Calculated properties

HSE gives the (11-20) surface of Ga3AlPSb3 [P3m1] (4.2 Å film) a surface energy per unit area of 0.41 J/m2.
DFT-LDA predicts that the (010) surface plane of As<sub>3</sub>Ga<sub>5</sub>PSb [No. 44] (4.0 Å thick layer) has a surface energy per unit area of 0.67 J/m2.
HSE predicts that the (100) surface plane of CrFrK<sub>2</sub>O<sub>4</sub> [No. 121] (15.9 Å thick layer) (remark: doubtful: it includes the strain energy of another functional's geometry) has a surface energy per unit area of 0.32 J/m2.
r²SCAN gives the (110) surface of TiNbC2 [P4/mmm] (6.6 Å film) a surface energy per unit area of 1.58 J/m2.